Computed values

Crystal; System; Theory; Remark; Lower limit of log10 of the uptake rate on W(110) over that on Si3N4 (250 °C); Lower limit of log10 of the uptake rate on W(110) over that on Si3N4 (350 °C); Upper limit of log10 of the uptake rate on W(110) over that on Si3N4 (250 °C); Upper limit of log10 of the uptake rate on W(110) over that on Si3N4 (350 °C)
bare W(110) vs. amorphous Si3N4, NH2 and NH densities 4.3 and 4.3 nm⁻²; "initial uptake of bis(cyclopentadienyl)dihydridomolybdenum after the inhibitor aniline (100 Pa; a full layer wherever it stays), precursor supplied at 10 Pa"; transition-state theory on rev-vdW-DF2//r2SCAN+rVV10 (no better than guessing on published processes); "this method missed its lab check on sticking probabilities; first steps on ideal surfaces, not a film's selectivity; one patch of a glass that a learned potential made; the limits are for a further step that takes 1 s or no time; the slab has a lower form; this approach missed its lab check on selectivity; uptake on W(110) may be too high"; 15.8; 11.2; 18.3; 16.2